formula	symmetry	case	method	remark	result
CaBi2	Cmcm	(001) surface, 6.8 Å film	PBEsol	doubtful	density of states within about 0.2 eV of the Fermi level 0.938 states/eV per atom
CoRe$_3$	P6$_3$/mmc	-	PBEsol	-	density of states within about 0.2 eV of the Fermi level 0.874 states/eV per atom
InGaSbBi	R3m	(11-20) surface, 6.8 Å thin film	LDA	-	density of states within about 0.2 eV of the Fermi level 0.109 states/eV per atom
Pt$_3$W	I4/mmm	(1 0 0) surface, 7.8 Å thin film	PBE	-	density of states within about 0.2 eV of the Fermi level 0.642 states/eV per atom
C54-titanium disilicide	-	(1 0 0) surface, 6.0 Å thin film	PBE	-	density of states within about 0.2 eV of the Fermi level 0.705 states/eV per atom
Ni$_2$Si (dinickel silicide)	Pnma	(1 0 0) surface, 9.8 Å thin film	PBEsol	-	density of states within about 0.2 eV of the Fermi level 0.481 states/eV per atom
TiHfN$_2$	P-6m2	-	RPBE	-	density of states within about 0.2 eV of the Fermi level 0.269 states/eV per atom; mean Fermi velocity 4.179 10⁵ m/s
Al$_5$Cu$_3$Ni$_2$	Cm	(0 1 0) surface, 8.0 Å thin film	PW91	doubtful	density of states within about 0.2 eV of the Fermi level 0.440 states/eV per atom
Al$_6$Co	C2/m	(1 0 0) surface, 8.6 Å thin film	r2SCAN	-	density of states within about 0.2 eV of the Fermi level 0.438 states/eV per atom
In (indium)	Im-3m	(1 1 1) surface, 6.4 Å thin film	PBEsol	-	density of states within about 0.2 eV of the Fermi level 0.508 states/eV per atom
Mo$_2$WTaS$_8$	Cm	atomically thin sheet, 2-layer stack	LDA	-	density of states within about 0.2 eV of the Fermi level 0.286 states/eV per atom
1T-Nb$_2$CS$_2$	P-3m1	atomically thin sheet, 1-layer	PBE+D3(BJ)	doubtful: the k-mesh, or the interpolation on it, may be too coarse	density of states within about 0.2 eV of the Fermi level 0.244 states/eV per atom
L12 FeNi$_3$	Pm-3m	(1 1 1) surface, 6.0 Å thin film	PBEsol	doubtful	density of states within about 0.2 eV of the Fermi level 0.984 states/eV per atom; spin polarisation near the Fermi level -52.76 %
IrRu	P-6m2	(11-20) surface, 6.8 Å thin film	PBE	-	density of states within about 0.2 eV of the Fermi level 1.439 states/eV per atom
AlAg	R-3m	-	AM05	-	density of states within about 0.2 eV of the Fermi level 0.361 states/eV per atom
Au (gold)	-	thin film exposing the (001) face, ~10 Å thick, outermost Au replaced by Pt	LDA	doubtful	density of states within about 0.2 eV of the Fermi level 0.977 states/eV per atom